Computed values

* NbWTe4 (space group P-6m2), +2% biaxial strain in the (0001) plane, other dimensions held: optB88-vdW density of states within about 0.2 eV of the Fermi level 0.558 states/eV per atom
* ZrHfCN (space group P4/mmm): MS2 density of states within about 0.2 eV of the Fermi level 0.224 states/eV per atom, mean Fermi velocity 8.850 10⁵ m/s
* SnCdSe2 (space group P4/mmm): LDA (VWN)+SOC density of states within about 0.2 eV of the Fermi level 0.203 states/eV per atom, mean Fermi velocity 7.193 10⁵ m/s
* Ag4Cu3Sn3 (space group Amm2), pressure: 10 GPa: r2SCAN density of states within about 0.2 eV of the Fermi level 0.267 states/eV per atom
* RuNi (space group Pm-3m): LDA density of states within about 0.2 eV of the Fermi level 1.225 states/eV per atom, mean Fermi velocity 3.926 10⁵ m/s
* ZrTiN2 (space group P-6m2): r2SCAN density of states within about 0.2 eV of the Fermi level 0.281 states/eV per atom
* TaWN2 (space group Imm2), +1% (001) biaxial strain: LDA density of states within about 0.2 eV of the Fermi level 0.359 states/eV per atom, mean Fermi velocity 5.319 10⁵ m/s
* HfW2N3 (space group P-3m1), using the HfNb2N3 cell parameters: PBE density of states within about 0.2 eV of the Fermi level 0.454 states/eV per atom
* SnCd3S4 (space group Pm), on the lattice of SnGe3S4: rev-vdW-DF2 density of states within about 0.2 eV of the Fermi level 0.098 states/eV per atom
* TaW (space group Cmmm): RPBE density of states within about 0.2 eV of the Fermi level 0.719 states/eV per atom, mean Fermi velocity 6.553 10⁵ m/s
* CuAu-type NaBi, pressure: 1.5 GPa: PBEsol density of states within about 0.2 eV of the Fermi level 0.343 states/eV per atom, mean Fermi velocity 11.07 10⁵ m/s
* Pb2Si3C4Ge (space group P3m1), -0.75% (0001) biaxial strain: r2SCAN+rVV10 density of states within about 0.2 eV of the Fermi level 0.143 states/eV per atom
* Ag5CuSn2 (space group Pmm2): PBEsol density of states within about 0.2 eV of the Fermi level 0.270 states/eV per atom, shear modulus (Hill average) 27.56 GPa, Young's modulus (Hill average) 75.98 GPa, Poisson's ratio (Hill average) 0.379, longitudinal speed of sound in a polycrystal 3.762 km/s, transverse speed of sound in a polycrystal 1.662 km/s
* Nb2CAl MAX phase (space group P63/mmc): WC density of states within about 0.2 eV of the Fermi level 0.399 states/eV per atom
* NbC (columbium carbide) (space group P-6m2), using the NbN cell parameters: SCAN density of states within about 0.2 eV of the Fermi level 0.709 states/eV per atom, mean Fermi velocity 4.202 10⁵ m/s
* AuBi2 (space group Fm-3m): PBE+D3(BJ) density of states within about 0.2 eV of the Fermi level 0.262 states/eV per atom, mean Fermi velocity 12.91 10⁵ m/s
* Ba3Hf3Al2 (space group P-4m2), pressure: 1.5 GPa: PBEsol density of states within about 0.2 eV of the Fermi level 1.223 states/eV per atom
* Cu3Ge (tricopper germanide) (space group P-6m2), +0.75% (0001) biaxial strain: PBE density of states within about 0.2 eV of the Fermi level 0.294 states/eV per atom, mean Fermi velocity 9.840 10⁵ m/s, mean in-plane stress, positive in tension 1.236 GPa
* PtNiSi (space group F-43m): LDA density of states within about 0.2 eV of the Fermi level 0.572 states/eV per atom, mean Fermi velocity 6.999 10⁵ m/s
* ZnCdAl (space group P4mm), -2% strain applied along the [110] axis: PBEsol density of states within about 0.2 eV of the Fermi level 0.273 states/eV per atom, mean Fermi velocity 10.42 10⁵ m/s, energy relative to the unstrained cell 2.467 meV/atom, uniaxial stress, positive in tension -2.040 GPa
* WMo3Ir2Pt2 (space group Pmm2), +3.6% uniaxial strain along [010], other dimensions held: RPBE density of states within about 0.2 eV of the Fermi level 0.589 states/eV per atom
* Al2SbI (space group P-6m2): r2SCAN+rVV10 density of states within about 0.2 eV of the Fermi level 0.393 states/eV per atom
* NbTiSiGe (space group Pmmm), pressure: 2.5 GPa: PBE density of states within about 0.2 eV of the Fermi level 0.601 states/eV per atom, mean Fermi velocity 4.631 10⁵ m/s
* Fe2CoPt (space group Cmcm), sheared by +4.5% between the [010] and [100] axes: r2SCAN density of states within about 0.2 eV of the Fermi level 0.626 states/eV per atom, spin polarisation near the Fermi level -59.38 %, largest spin moment on one atom 3.013 μB